DFT results

Zn₂AuZr (F4̄3m), (1 1 0)-oriented surface, 4.5-Å-thick slab
functional: r²SCAN
surface energy γ: 1.2 J/m²

ordered BaSn₀.₅Ge₀.₅ (Amm2), (0 1 0)-oriented surface, 10.3-Å-thick slab
functional: PBEsol+D3(BJ)
work function: 2.7 eV

Zr3RhN (Cmcm)
functional: GGA-PBEsol
E_f: -1.2 eV/atom

Cu₂P (Fm3̄m), (1 1 1)-oriented surface, 9.4-Å-thick slab
functional: DFT-LDA
work function: 5.0 eV

NiFeSe₄ (C2/m), nickel-site manganese, 1 out of 6
functional: BEEF-vdW
remark: doubtful: it includes the strain energy of another functional's geometry
substitutional energy: -0.6 eV

NiCoZr₄ (I422), (1 0 0)-oriented surface, 12.7-Å-thick slab
functional: DFT-LDA
remark: doubtful: it includes the strain energy of another functional's geometry
surface energy γ: 2.2 J/m²

orthorhombic MgGeN2 (Pna21), V substituting for Ge, 1 in 8
functional: HSE
substitutional energy: -1.5 eV

TaNi2Al5 (I4/mmm)
functional: r2SCAN+rVV10
mean atomic volume: 14 A^3/atom

ZnBeSeTe (P3m1)
functional: GGA-PBEsol
maximum phonon frequency at Γ (simulation cell): 513.6 cm⁻¹

TiNiCu2, (010) film, about 8 Å thick (on the ordered crystal's own axes)
functional: mBEEF
average DOS within approximately ±0.2 eV of the Fermi level: 0.694 states/eV per atom

ordered Cd₀.₅Hg₀.₅Se₀.₂₅Te₀.₇₅ (P4̄m2), mercury-site silver, 1 out of 8
functional: r²SCAN
lattice parameter a: 4.536 Å
unit-cell edge length c: 12.97 Å
average nearest-neighbor distance at the 4-coordinate dopant site: 2.756 Å
atomic volume change ΔΩ/Ω0: -0.932 %

RbScTe2 (R-3m), (11-20) surface, 8.5 Å film
functional: r2SCAN+D3(BJ)-ATM
EA: 2.9 eV